PET-OMat-S (machine-learned potential) predicts that the neutral Al vacancy in ThAl3 in P6_3/mmc, #194 (Th-rich limit, 24-atom supercell) has a defect formation enthalpy ΔHf of 0.9 eV. vdW-DF-C09 gives the neutral H vacancy in Li2PdH4 in I4/mmm, #139 (28 atoms per supercell, pure elements as reference) (remark: doubtful: it includes the strain energy of another functional's geometry) a defect formation enthalpy ΔHf of 1.2 eV. PET-OMat-S (machine-learned potential) gives a neutral Si-on-Ge antisite in wurtzite SiGe in P63mc (48-atom cell, Ge-rich) a defect formation enthalpy ΔHf of -0.1 eV. PET-MAD-S 1.6 (machine-learned potential) predicts that a neutral H interstitial in nevskite (BiSe) in P-3m1 (36-atom cell, Bi-rich) (remark: doubtful: it includes the strain energy of another functional's geometry) has a defect formation enthalpy ΔHf of 1.2 eV. PBEsol gives the neutral N vacancy (site 1 of 6) in Ta5NbN6 in Pm, #6 (24 atoms per supercell, pure elements as reference) a defect formation enthalpy ΔHf of 3.5 eV. SevenNet-0 (machine-learned potential) gives a neutral Ni vacancy in Ni2B in I4/mcm (24-atom cell, B-rich) a defect formation enthalpy ΔHf of 0.7 eV. PBE predicts that the neutral In vacancy in B1 InN (N-rich limit, 32-atom supercell) has a defect formation enthalpy ΔHf of 4.1 eV. PET-OMAD-S (machine-learned potential) predicts that the neutral Cu vacancy (5-fold site) in SrCu2Sb2 in P4/nmm, #129 (30 atoms per supercell, pure elements as reference) has a defect formation enthalpy ΔHf of 0.2 eV. LDA gives the neutral O self-interstitial in Pb2ZrTiO6 in Pmm2, #25 (30 atoms per supercell, pure elements as reference) (remark: doubtful: it includes the strain energy of another functional's geometry) a defect formation enthalpy ΔHf of 0.3 eV. PET-OMat-S (machine-learned potential) predicts that the neutral C interstitial in L12 MnNi3 (Ni-rich limit, 32-atom supercell) has a defect formation enthalpy ΔHf of 0.2 eV. PBE gives the neutral Na vacancy (11-fold site) in Na3BN2 in P2_1/c, #14 (24 atoms per supercell, pure elements as reference) a defect formation enthalpy ΔHf of 1.9 eV. MACE-MPA-0 (machine-learned potential) predicts that the neutral H vacancy (next to 1 Fe) in SrMg2FeH8 in P-3m1, #164 (36 atoms per supercell, pure elements as reference) has a defect formation enthalpy ΔHf of 1.0 eV. PBEsol predicts that a neutral Ge-on-W antisite defect in WGeSi in I4mm, #107 (27 atoms per supercell, pure elements as reference) has a defect formation enthalpy ΔHf of 4.0 eV. MACE-MPA-0 (machine-learned potential) predicts that a neutral Sb-on-As antisite defect in Sb2AsS2 in C2/m, #12 (30 atoms per supercell, pure elements as reference) has a defect formation enthalpy ΔHf of 0.1 eV. LDA gives a neutral Fe-on-Ni antisite (site 2 of 2) in FeCoNi2B4 in Pm (32-atom cell, from the pure elements) a defect formation enthalpy ΔHf of -0.5 eV. RPBE predicts that a neutral O vacancy (next to 2 Hf and 1 Zr) in HfZrO4 in Cmmm (24-atom cell, from the pure elements) (remark: doubtful: it includes the strain energy of another functional's geometry) has a defect formation enthalpy ΔHf of 6.4 eV.